Simulation summary

According to r2SCAN+rVV10, a Co atom (bonded to N and 3 C) of intact adsorbed Co(CO)3(NO) on hydroxylated (-111) face of monoclinic-phase HfO2 bearing 2.3 terminal and 2.3 bridging OH groups per square nanometer (surface coverage 0.76 nm⁻²) (remark: a bond of the surface opens) has a bond length Co-N of 1.63 Å, a shortest bond length Co-C of 1.73 Å, a longest bond length Co-C of 1.90 Å and a height above the adsorbate-free surface's top heavy atom of 1.5 Å.